Si(110)/TiSi(010) heterointerface with In atoms occupying Si sites, 1.59×10¹⁴ per cm² by HSE06 (remark: an idealized interface; the same calculation in r2SCAN failed its lab check) → shift of the electron barrier (doped less clean) 0.05 eV
InP/In₀.₉₃₇₅Ga₀.₀₆₂₅As₀.₂₅P₀.₇₅ heterojunction on InP(110) by HSE06 + spin-orbit coupling → electron barrier from the first layer into the second -0.103 eV, hole barrier from the first layer into the second -0.163 eV, theoretical first layer's gap 1.384 eV, theoretical second layer's gap 1.119 eV
ZnSiO₃(110) [C2/c]/SrZnF₄(101) [I4₁/a] interface by r2SCAN+rVV10 with HSE06 band edges → valence offset (film less substrate) 2.16 eV, conduction offset (film less substrate) 0.05 eV
R-3m B6As(10-11) on F-43m BP(110) by r2SCAN+rVV10 with HSE06 band edges → valence offset (film less substrate) -1.49 eV, conduction offset (film less substrate) -0.05 eV
Nb₂O₅ on MoSe₂ monolayer by dielectric-dependent PBE0 (remark: a learned potential made the glass; this method failed its lab check) → theoretical insulator gap 5.268 eV
I41/a SrMoO4(112) on R-3m BaGeF6(10-10) by r2SCAN+rVV10 with HSE06 band edges → valence offset (film less substrate) 2.62 eV, conduction offset (film less substrate) -0.76 eV
RaF₂(110) [Fm-3m]/Ba₂BiSbO₆(10-14) [R-3] interface by r2SCAN+rVV10 with HSE06 band edges → valence offset (film less substrate) -3.84 eV, conduction offset (film less substrate) 1.26 eV
Te-for-Si substitution at the graded interface of SiO₂ with (110)-oriented Si, 1.59×10¹⁴ per cm² by HSE06 (remark: another sort of site lies lower; energies inside the oxide are probably several eV too high; a lone dopant may differ; an idealized interface; this method failed its lab check) → energy relative to the main interface site (in place of Si, in the interior of Si) 1.20 eV, energy relative to the main interface site (in place of Si, in the first atomic layer of Si) 0.00 eV, energy relative to the main interface site (in place of O, in the interface) -1.46 eV, energy relative to the main interface site (in place of Si, in the interior of SiO2) 5.77 eV
InP(100) [F-43m]/CdSnP₂(100) [I-42d] interface, fit 2 by HSE06 (remark: not checked against measurements) → valence offset (film less substrate) -0.05 eV, conduction offset (film less substrate) 0.13 eV
amorphous B2O3 on GaAs by r2SCAN (remark: a learned potential made the glass; this method failed its lab check) → insulator density 1.553 g/cm³, insulator's optical permittivity 1.930
V₂C(111) [Pbcn] on a ThTe(100) [Pm-3m] substrate by r2SCAN+rVV10 → work of separation 4.00 J/m², shortest distance across 2.43 Å, contact potential 0.04 eV
Au₃In on GaAs(001) by r2SCAN with HSE06 band edges (remark: this method failed its lab check) → electron barrier 0.81 eV, hole barrier 0.41 eV